First-principles data

PET-MAD-S 1.6 (machine-learned potential) run on CdSrSi (No. 194) finished: lowest optical phonon at the zone centre (negative if imaginary) = 65.53 cm⁻¹
PET-OMat-S (machine-learned potential) run on CoWN2 (P63mc) (remark: not the ground state) finished: lowest optical phonon at the zone centre (negative if imaginary) = 48.45 cm⁻¹
r²SCAN run on Be2Mg3Se5 (R3m) finished: lowest optical phonon at the zone centre (negative if imaginary) = 34.11 cm⁻¹
MACE-MPA-0 (machine-learned potential) run on CuRb2Br3Cl (No. 38) (remark: not the ground state) finished: lowest optical phonon at the zone centre (negative if imaginary) = 43.52 cm⁻¹
PET-OMat-S (machine-learned potential) run on NaScSSe (P3m1) finished: lowest optical phonon at the zone centre (negative if imaginary) = 100.3 cm⁻¹
HSE run on ordered BeZn0.5Hg0.5S2 (No. 111), -0.5% biaxial strain in the (001) plane finished: lowest optical phonon at the zone centre (negative if imaginary) = 69.26 cm⁻¹
GGA-PBEsol run on Cu4Ti3 (No. 139), -1% uniaxial strain along [001] finished: lowest optical phonon at the zone centre (negative if imaginary) = 116.3 cm⁻¹
HSE run on wolframite-type NiMoO4 (P2/c), -1.2% uniaxial strain along [100] (remark: not the ground state) finished: lowest optical phonon at the zone centre (negative if imaginary) = 101.7 cm⁻¹
r²SCAN run on GaIn2AsSb2 (No. 156), +1.5% biaxial strain in the (0001) plane, other dimensions held finished: lowest optical phonon at the zone centre (negative if imaginary) = 26.09 cm⁻¹
rVV10 run on α-germanium(II) selenide (No. 62), +1% uniaxial strain along [010], other dimensions held finished: lowest optical phonon at the zone centre (negative if imaginary) = 22.61 cm⁻¹
MACE-MPA-0 (machine-learned potential) run on Pt2HfSi2 (No. 139), on the lattice of HfNi2Si2 finished: lowest optical phonon at the zone centre (negative if imaginary) = 101.6 cm⁻¹
optB88-vdW run on GeIBr2 (No. 12), at 4 GPa finished: lowest optical phonon at the zone centre (negative if imaginary) = 33.87 cm⁻¹
r²SCAN run on GaAl2As3 (No. 146), on the lattice of Al2GaP3 finished: lowest optical phonon at the zone centre (negative if imaginary) = 56.10 cm⁻¹, mean electronic relative permittivity = 8.669, long-wavelength refractive index (mean over directions) = 2.944, birefringence (extraordinary less ordinary index) = 0.058
r²SCAN run on FePtCu2 (P4mm) finished: lowest optical phonon at the zone centre (negative if imaginary) = 105.2 cm⁻¹
PET-MAD-S 1.6 (machine-learned potential) run on Cu2Ba2STeSe (No. 8), -1% biaxial strain in the (001) plane finished: lowest optical phonon at the zone centre (negative if imaginary) = 56.17 cm⁻¹
r²SCAN run on ScLuB2O6 (No. 148), -0.5% uniaxial strain along [0001] finished: lowest optical phonon at the zone centre (negative if imaginary) = 132.2 cm⁻¹